DFT results

Ge2Pb3Sn (Imm2, #44) by AM05 -> DOS within ~0.2 eV of EF 0.220 states/eV per atom
CuTaTi (P4/nmm, #129) by rVV10 -> DOS within ~0.2 eV of EF 0.977 states/eV per atom